Calculated properties

* CdO₄Zn₃ (space group Pmn2₁, orthorhombic), Cd(Zn), site 4b at 0.25 0.34 0.5, in the growth that favours it most: r2SCAN with HSE06 band edges formation energy at the VBM for charge state 0 0.37 eV
* Nb₆Sn₆Y (space group P6/mmm, hexagonal), (101̄0) facet, top layer YNb₂Sn₂, then 2 Sn and, on the other side, top layer 2 Sn, then 4 Nb: r2SCAN meta-GGA mean specific surface energy 1.67 J m⁻², half the trace of the mean surface stress tensor (tensile positive) 0.8 N/m
* La3CuO2S3 (space group Pnma), N on O's site, site 4c at 0.23 0.25 0.99, in the growth that favours it most: r2SCAN with HSE06 band edges (remark: further charges may be stable) formation energy at the VBM for charge state -1 3.01 eV
* Lu₂O₆W (space group P2/c, monoclinic), Cl(O), site 4g at 0.35 0.03 0.07: r2SCAN with HSE06 band edges no. of unpaired electrons for defect charge +1 0.00, no. of unpaired electrons for defect charge 0 1
* Mg₄N₄V (space group P1̄, triclinic), (001) facet, top layer a half layer of Mg, then N: r2SCAN meta-GGA occupied surface-state energy referenced to the valence band top 0.14 eV, directionally averaged tensile surface stress 0.7 N/m
* Nb₂PS₁₀ (space group P2₁2₁2, orthorhombic), V(Nb), site 4c at 0.21 0.75 0.43: r2SCAN+rVV10 with HSE06 band edges (remark: further charges may be stable) no. of unpaired electrons for defect charge 0 1, no. of unpaired electrons for defect charge -1 2, no. of unpaired electrons for defect charge -2 1
* BeGeN2 (space group Pna21), Li on Be's site, in equilibrium with the phases into which the crystal would decompose: r2SCAN with HSE06 band edges (remark: further charges may be stable) formation energy at the VBM for charge state 0 2.71 eV, formation energy at the VBM for charge state -1 3.46 eV
* β-tridymite silica (space group P6₃/mmc, hexagonal): r2SCAN meta-GGA heat of formation -3.00 eV/atom; vs lab value: SiO2 (alpha, P3121): formation enthalpy -910.94 kJ/mol (298 K)
* LaSiBO5 (space group P31), Ge on B's site: r2SCAN with HSE06 band edges emission FWHM at room temperature for electron capture in charge state 0 0.86 eV
* AuPS₄ (space group P1̄, triclinic), (110) facet, top layer S, then S and S, from the bulk band edges: r2SCAN+rVV10 E_vac − E_VBM 5.95 eV
* LaNiO3 (space group R-3c), (0001) surface, ending in half a plane of Ni over LaO3: r2SCAN meta-GGA directionally averaged tensile surface stress 0.5 N/m
* CuAlCl4 (space group P-42c), interstitial Cl: DD-RSH-CAM (remark: further charges may be stable) ε(0/-) − E_v 4.41 eV, E_c − ε(0/-) 2.96 eV
* Ag2SiO3 (space group P212121), interstitial O: HSE06 hybrid DFT (remark: further charges may be stable) ε(0/-) − E_v 0.75 eV, E_c − ε(0/-) 1.27 eV, ε(-/2-) − E_v 1.56 eV, E_c − ε(-/2-) 0.46 eV
* Ag₂AlBSe₄ (space group I4̄, tetragonal), Si(Al), in the growth that favours it most: r2SCAN with HSE06 band edges defect formation energy E^f for a mid-gap Fermi level 1.34 eV
* Bi6ZrO12 (space group R-3): r2SCAN meta-GGA magnetization M 0.10 Bohr magnetons per atom
* α-BaZn2As2 (space group Pnma), (100) surface, ending in half a plane of Ba over As, Zn, Zn, As, As, Zn, Zn, As, 2 Ba and As, from the bulk band edges: HSE06 hybrid DFT electron affinity (EA) 1.96 eV
* CaNi₃ (space group R3̄m, rhombohedral), (101̄1) facet, top layer Ni, then Ca: r2SCAN meta-GGA work function 3.16 eV
* alpha-alumina, Ge(Al)-C(Al) associate: HSE06 hybrid DFT (remark: shallow levels aren't counted) maximum stable charge 2 e
* As₇Ga₈P (space group F4̄3m, cubic), Ga vacancy (V(Ga)) diffusion, ion charge: 3, path: the easiest: r2SCAN on a learned potential's paths migration barrier E_m 2.09 eV
* Ca₉Ge₃N₂ (space group P3̄m1, trigonal), (101̄0) facet, top layer CaGe, then 2 Ca and, on the other side, top layer 2 Ca, then CaGeN, 2 Ca and CaGeN: r2SCAN meta-GGA mean specific surface energy 0.78 J m⁻², half the trace of the mean surface stress tensor (tensile positive) -0.1 N/m
* two-layer pseudowollastonite (calcium metasilicate) (space group C2/c, monoclinic), C(O), site 8f at 0.11 0.31 0.75: r2SCAN with HSE06 band edges (remark: further charges may be stable) no. of unpaired electrons for defect charge +4 0.00, no. of unpaired electrons for defect charge +3 1, no. of unpaired electrons for defect charge +2 0.00, no. of unpaired electrons for defect charge +1 1, no. of unpaired electrons for defect charge 0 0.00, no. of unpaired electrons for defect charge -1 1
* BaNb₀.₅Sn₀.₅O₃ (space group Pm3̄m, cubic), randomly mixed alloy: r2SCAN meta-GGA mean first-shell distance R for Nb–O pairs 2.06 Å, mean first-shell distance R for Sn–O pairs 2.06 Å
* BaGaLaO₄ (space group P2₁2₁2₁, orthorhombic), V(Ga)⁰, Ga-rich: r2SCAN meta-GGA defect formation energy (no ionic relaxation) 9.28 eV, ΔM_tot 1 μB
* SrCaCu(PO4)2 (space group P-1), (010) surface, ending in O (out of SrO) over PO (out of CaPO2), O, CaO (out of CaPO2), O, Sr (out of SrO) and Cu: r2SCAN meta-GGA m_loc of the uppermost Cu sites 0.55 μB
* Al₈Ca₃Sc (space group R3m, rhombohedral), (101̄1) facet, top layer Al, then Ca, 3 Al and Sc: r2SCAN meta-GGA work function 3.54 eV
* hafnium oxide (space group Pca2₁, orthorhombic), substitutional vanadium on the Hf site: HSE06 hybrid DFT ZPL (e⁻ capture at q = 0) 3.75 eV, reorganisation energy λ for electron capture by a centre of charge 0 1.48 eV, average phonon energy for electron capture in charge state 0 73 meV, S (Huang–Rhys, lower bound) for e⁻ capture at q = 0 20.2, classical activation energy for non-radiative electron capture by a centre of charge 0 0.86 eV, E_em (radiative e⁻ capture, initial charge 0) 2.26 eV
* Fe0.75Rh0.25Ga3 (space group P42/mnm), random alloy: r2SCAN meta-GGA heat of formation -0.19 eV/atom
* WSeS (space group P-6m2): r2SCAN+rVV10 d_NN(W–S) 2.42 Å, d_NN(W–Se) 2.52 Å
* hexagonal delafossite CuO₂Y, V(O)⁰, O-rich: r2SCAN meta-GGA defect formation energy (no ionic relaxation) 6.02 eV, ΔM_tot 0.0 μB
* KLi3GeO4 (space group P-1), (001) surface, ending in O over O and Li: r2SCAN meta-GGA γ_surf 0.69 J m⁻²
* potassium lanthanum sulfide (space group R3̄m, rhombohedral), V(S): r2SCAN+rVV10 with HSE06 band edges (remark: further charges may be stable) ε(2+/+) − E_v 2.02 eV, E_c − ε(2+/+) 1.46 eV, ε(+/0) − E_v 3.23 eV, E_c − ε(+/0) 0.25 eV
* t-zirconia, Tiᵢ: r2SCAN with HSE06 band edges (remark: further charges may be stable) PL band width W(300 K) for hole capture by the +2 state 0.62 eV